Formula & Space group & Case & Theory & Remark & Work function Φ [eV] \\
\hline
La3Co & Pnma & (100) surface, 3.5 Å film & r2SCAN meta-GGA & - & 2.58 \\
TlInSe & - & (100) film, about 11 Å thick (on the ordered crystal's own axes) & DFT (PBEsol) & - & 3.65 \\
trigonal Mg$_{6}$Ir$_{2}$Ag(0001) slab & P$\bar{3}$m1 & 8.5 Å film & HSE06 hybrid DFT & - & 3.25 \\
orthorhombic Y$_{6}$PtZn$_{5}$(010) slab & Cmmm & 14.9 Å film & r2SCAN meta-GGA & - & 3.58 \\
rock-salt americium phosphide(110) slab & - & 6.0 Å film & HLE17 & - & 4.12 \\
rhombohedral La$_{3}$P$_{2}$(11$\bar{2}$0) slab & R$\bar{3}$m & 6.2 Å film & DFT (PBEsol) & - & 2.89 \\
V2IrTe6 & C2/m & (100) surface, 9.6 Å film & HSE06 hybrid DFT & doubtful & 5.22 \\
Ta6CrRu & I4/mmm & (100) surface, 4.5 Å film & HSE06 hybrid DFT & - & 4.61 \\